SrCu9Si4 [I4/mcm], (111) facet by r2SCAN meta-GGA → surface energy per unit area 1.51 J m-2
TiV2O4 [Fd-3m], (310) facet by r2SCAN+U → surface energy per unit area 1.67 J m-2
Sr6Sb3O2 [I4/mmm] by r2SCAN+rVV10 → ΔHf -1.87 eV per atom
ordered Mg0.75Zn0.25Se [P-43m], (110) facet by r2SCAN meta-GGA → surface energy per unit area 0.51 J m-2
Ca7Ce8Re8AuH48 [R3m] by r2SCAN meta-GGA (remark: the magnetic order is undecided) → highest magnetic moment on any atom 0.87 μB, saturation magnetization 0.08 T, E(lowest non-FM order) − E(FM) 0.0 meV per magnetic atom
Pr2ErSi2 [P4/mbm] by r2SCAN meta-GGA (remark: 4f levels left out) → computed Eg 0.00 eV
MgZnSnO4 [P4322] by an optimally tuned hybrid with spin-orbit coupling → computed Eg 5.02 eV
RbPbAsO4 [P21/m] by r2SCAN meta-GGA → depth of the in-gap state of the self-trapped hole 1.70 eV, stabilisation energy of the self-trapped hole relative to the delocalised hole 0.686 eV